Calculated properties

- Mo(110) (clean surface), H2 adsorbed on a full inhibitor layer of methanethiol (bound by MeSH → CH3S* + ½ H2; 7.8 per nm²), lateral cell area: 1.54 nm²: optB88-vdW//r²SCAN+rVV10 (remark: r2SCAN+rVV10 missed its lab check on layers' densities and losses) molecular adsorption energy (negative if bound) -0.07 eV
- native oxide of molybdenum, modeled as amorphous MoO$_3$ with 4.1 OH per nm², pyridine adsorbed, lateral cell area: 1.46 nm²: ωB97M-V//r²SCAN+rVV10 (remark: not checked against measurements; one patch of a glass that a learned potential made) molecular adsorption energy (negative if bound) -0.91 eV
- amorphous Si3N4 with 4.3 NH2 and 4.3 NH per nm², tricarbonyl(2,3-dimethylbutadiene)ruthenium adsorbed, 1.16 nm² cell: r²SCAN+rVV10 (remark: not checked against measurements; one patch of a glass that a learned potential made; the slab has a lower form) molecular adsorption energy (negative if bound) -0.78 eV
- clean C54-TiSi$_2$(001), bis(2,4-dimethylpentadienyl)ruthenium adsorbed, lateral cell area: 1.57 nm²: RPBE//r²SCAN+rVV10 (remark: not checked against measurements; crowded by its periodic images; includes a rearrangement of the surface; the adsorbed molecule has a nearly broken bond; the slab has a lower form) molecular adsorption energy (negative if bound) -0.92 eV
- Ru(0001) (clean surface), tricarbonyl(trimethylenemethane)ruthenium adsorbed on a full inhibitor layer of butanal (bound by butanal → C4H7O* + ½ H2; 3.8 per nm²), lateral cell area: 1.57 nm²: r²SCAN+rVV10 (remark: not checked against measurements) molecular adsorption energy (negative if bound) -0.61 eV
- Ir(111) (clean surface), H2 adsorbed, lateral cell area: 1.02 nm²: r²SCAN+rVV10 molecular adsorption energy (negative if bound) -0.05 eV
- amorphous SiO$_2$ surface with an OH density of 4.1 nm⁻², pyrrole adsorbed, lateral cell area: 1.45 nm²: ωB97M-V//r²SCAN+rVV10 (remark: not checked against measurements; one patch of a glass that a learned potential made; the reference surface relaxed to a lower form; the slab has a lower form) molecular adsorption energy (negative if bound) -0.90 eV
- clean (100) surface of TiN, tricarbonyl(2,3-dimethylbutadiene)ruthenium adsorbed on a full inhibitor layer of acetic acid (bound by AcOH → C2H3O2* + ½ H2; 5.6 per nm²), less one molecule per cell,, lateral cell area: 1.78 nm²: optB88-vdW//r²SCAN+rVV10 (remark: not checked against measurements) molecular adsorption energy (negative if bound) -1.39 eV
- Cu2O(100) with 5.6 bridging OH per nm² (a model of copper's native oxide), bis(ethylcyclopentadienyl)ruthenium adsorbed on a full inhibitor layer of bis(dimethylamino)dimethylsilane (bound by SiMe2(NMe2)2 + H* → SiC4H12N* + C2H7N; 1.4 per nm²), 1.43 nm² cell: optB88-vdW//r²SCAN+rVV10 (remark: not checked against measurements) molecular adsorption energy (negative if bound) -1.01 eV
- amorphous TiO$_2$ surface with an OH density of 4.1 nm⁻², MoO2Cl2 adsorbed on a full inhibitor layer of acetylacetone (enol) (bound by Hacac + OH* → C5H7O2* + H2O; 2.0 per nm²), less one molecule per cell,, lateral cell area: 1.46 nm²: rev-vdW-DF2//r²SCAN+rVV10 (remark: not checked against measurements; a better pose may have been missed; one patch of a glass that a learned potential made) molecular adsorption energy (negative if bound) -0.89 eV
- native oxide of Co metal (wurtzite CoO(0001) model, 5.7 bridging OH groups per nm²), MoCl5 adsorbed on a full inhibitor layer of butanethiol (bound by BuSH + OH* → C4H9S* + H2O; 5.7 per nm²), less one molecule per cell,, lateral cell area: 1.40 nm²: optB88-vdW//r²SCAN+rVV10 (remark: not checked against measurements; it binds more strongly between the inhibitors; its electronic state is in doubt; the adsorbed precursor has a lower state, perhaps behind a barrier; the adsorbed precursor is ionized, so this holds only at about one per cell; this method nearly closes the oxide's gap) molecular adsorption energy (negative if bound) -1.22 eV
- amorphous RuO$_2$ film on Ru(0001) bearing 3.8 OH/nm² (model of the native oxide on Ru), tricarbonyl(trimethylenemethane)ruthenium adsorbed, lateral cell area: 1.57 nm²: RPBE//r²SCAN+rVV10 (remark: not checked against measurements; includes a change of the surface's moments; its electronic state is in doubt; one patch of a glass that a learned potential made; the adsorbed molecule has a nearly broken bond) molecular adsorption energy (negative if bound) 1.59 eV